Computed values

Formula & Symmetry & System & Functional & Calculated lowest direct bandgap [eV] & lab value \\
\hline
TiSiC2 & R3m & -1% uniaxial strain along [0001] & LDA & 1.350 & - \\
orthorhombic Ta$_2$LiRbO$_6$ & Pmm2 & - & GW (G0W0@PBE) & 3.638 & - \\
orthorhombic TiBaO$_3$ & - & +2.4% biaxial strain in the (100) plane & r²SCAN & 3.400 & unstrained TiBaO3 (tetragonal, P4mm): smallest direct gap 3.05 eV (single crystal, 298 K, from k^2 extrapolation, optical absorption edge) \\
orthorhombic ZnCdH$_2$F$_2$ & Cmmm & on the lattice of MgZnH2F2 & GGA-PBEsol & 1.469 & - \\
trigonal ZrGeSi$_2$O$_8$ & P3 & at 8 GPa & PBE0@PBE & 7.414 & - \\
rhombohedral Ba$_2$PCl & R$\bar{3}$m & +4.5% uniaxial strain along [1-100] & HSE06@PBE & 1.635 & - \\
YAlN2 & P-4m2 & on the lattice of YGaN2 & GGA-PBEsol & 2.257 & - \\
monoclinic ZnMgLi$_4$SiGeO$_8$ & Pm & at 6 GPa & HSE06 & 6.120 & - \\